DFT results

Q: What does r²SCAN give for the (11-20) face of Lu-Th-Al compound LuThAl6 (P-6m2, No. 187) (9.4 Å thick)?
A: The surface energy is 1.40 J/m2.